Computed values

transition-state theory on optB88-vdW//r2SCAN+rVV10 predicts that (cyclopentadienyl)tris(dimethylamido)zirconium adsorbed on a full inhibitor layer of butanethiol (bound by BuSH → C4H9S* + ½ H2; 6.1 per nm²) on clean W(110) (slab cell with a surface area of 1.48 nm²) (remark: not checked against measurements; with estimated vibrations) has a log10 of the rate constant of molecular desorption in s⁻¹ (150 °C) of 12.1.
transition-state theory on optB88-vdW//r2SCAN+rVV10 gives bis(ethylcyclopentadienyl)ruthenium adsorbed on a full inhibitor layer of p-toluidine (bound by toluidine → C7H8N* + ½ H2; 5.6 per nm²) on bare TiN(100) surface (slab cell with a surface area of 1.78 nm²) (remark: not checked against measurements; with estimated vibrations) a log10 of the rate constant of molecular desorption in s⁻¹ (150 °C) of 10.6, a log10 of the rate constant of molecular desorption in s⁻¹ (250 °C) of 12.1 and a log10 of the rate constant of molecular desorption in s⁻¹ (350 °C) of 13.0.
transition-state theory on optB88-vdW//r2SCAN+rVV10 predicts that bis(ethylbenzene)molybdenum adsorbed on a full inhibitor layer of butylphosphonic acid (bound by BuPO3H2 → PC4H10O3* + ½ H2; 5.9 per nm²), less one molecule per cell, on clean Mo(110) (slab cell with a surface area of 1.54 nm²) (remark: not checked against measurements; the reference layer relaxed to a lower form; with estimated vibrations) has a log10 of the rate constant of molecular desorption in s⁻¹ (150 °C) of 9.8, a log10 of the rate constant of molecular desorption in s⁻¹ (250 °C) of 11.5 and a log10 of the rate constant of molecular desorption in s⁻¹ (350 °C) of 12.6.
transition-state theory on r2SCAN+rVV10 gives triisobutylaluminium adsorbed on a full inhibitor layer of (dimethylamino)trimethylsilane (bound by SiMe3(NMe2) + H* → SiC3H9* + C2H7N; 2.8 per nm²) on a-SiO2 (4.1 OH/nm²) (slab cell with a surface area of 1.45 nm²) (remark: not checked against measurements; one patch of a glass that a learned potential made; the slab has a lower form; with estimated vibrations) a log10 of the rate constant of molecular desorption in s⁻¹ (150 °C) of 12.4.